DFT results

| formula | symmetry | case | theory | remark | ΔE_sub [eV] |
|---|---|---|---|---|---|
| W2Mo2S5Te3 | P3m1 | Bi substituting for Te (site 3 of 3), 1 in 9 | SevenNet-l3i5+D3(BJ) (machine-learned potential) | - | 0.71 |
| ordered Hf0.5Zr0.5AsS | C2 | Ge atom occupying an As lattice site, on 1 of 10 sublattice sites | PBEsol | - | 0.83 |
| Cd2Hg4Se3Te3 | Cm | Ga atom occupying a Hg lattice site (next to 2 Se and 2 Te), on 1 of 12 sublattice sites | BEEF-vdW | doubtful | -0.60 |
| Hf2Mg2Pt3 | R3m | Pb atom occupying a Mg lattice site (13-fold site), on 1 of 8 sublattice sites | PBEsol | - | 1.50 |
| Co4PdSe8 | I-4m2 | Al atom occupying a Co lattice site, on 1 of 8 sublattice sites | PBEsol | - | -0.55 |
| zircon-type BiO4V | - | P atom occupying an O lattice site, on 1 of 24 sublattice sites | AM05 | doubtful: it includes the strain energy of another functional's geometry | 6.30 |
| TiV8Mo3 | P3m1 | Pb substituting for Mo (next to 3 Mo, 1 Ti and 12 V), 1 in 9 | PBEsol | - | 1.22 |
| ClI2Zr | Ama2 | Hf atom occupying a Zr lattice site, on 1 of 8 sublattice sites | optB88-vdW | - | 0.24 |
| BiGaSb2Te6 | P1 | As atom occupying a Te lattice site (site 2 of 6), on 1 of 18 sublattice sites | SevenNet-l3i5 (machine-learned potential) | doubtful: it includes the strain energy of another functional's geometry | 0.41 |
| α-Sn | Fd-3m | Ir substituting for Sn, 1 in 32 | SevenNet-l3i5 (machine-learned potential) | - | 1.29 |
| CoIr3 | P-6m2 | Ru atom occupying a Co lattice site, on 1 of 9 sublattice sites | vdW-DF2 | doubtful: it includes the strain energy of another functional's geometry | 0.09 |
| NTiW | I4_1md | P atom occupying a N lattice site, on 1 of 10 sublattice sites | r2SCAN+rVV10 | - | 3.72 |
| N3O2Zr8 | C2/m | Hf atom occupying a Zr lattice site (next to 2 N and 2 O), on 1 of 16 sublattice sites | r2SCAN+SOC | doubtful: it includes the strain energy of another functional's geometry | 0.17 |
| N6Sc3TaTi2 | C2/m | W atom occupying a Ti lattice site, on 1 of 6 sublattice sites | r2SCAN | - | 3.45 |
| AuCa4Ga3 | Pmm2 | Pt atom occupying an Au lattice site, on 1 of 4 sublattice sites | SevenNet-l3i5 (machine-learned potential) | doubtful: it relaxed to a cell whose proportions differ from the given one's by over 8% | -0.51 |
| kesterite Cu2ZnGeS4 | I-4 | Na substituting for Ge, 1 in 4 | LDA | doubtful: it includes the strain energy of another functional's geometry | 1.22 |
| CHfN3Ti3 | Pm-3m | Sn atom occupying a Hf lattice site, on 1 of 4 sublattice sites | HSE06 | - | 6.69 |
| ordered Ba0.5Sr0.5MgBi2 | I4mm | As atom occupying a Bi lattice site (site 2 of 3), on 1 of 20 sublattice sites | HSE06 | doubtful: it includes the strain energy of another functional's geometry | -0.55 |
| C2N3Ta5 | Cm | Zr atom occupying a Ta lattice site (site 5 of 5), on 1 of 15 sublattice sites | r2SCAN | - | 0.32 |
| Al3BaCu2 | Cmcm | Ni atom occupying a Cu lattice site, on 1 of 8 sublattice sites | MACE-MPA-0 (machine-learned potential) | - | -0.61 |
| Ti2GaC MAX phase | P63/mmc | B substituting for C, 1 in 8 | vdW-DF3-opt1 | - | 1.56 |
| BiHfMg | I4/mmm | Mo atom occupying a Hf lattice site, on 1 of 10 sublattice sites | HSE06 | - | 1.20 |
| GaAl5Sb6 | R3 | Cd substituting for Ga, 1 in 4 | r2SCAN+D3(BJ)-ATM | doubtful | 0.77 |
| Nb5Si3 | P6_3/mcm | Ga atom occupying a Si lattice site, on 1 of 12 sublattice sites | PBEsol | - | 0.91 |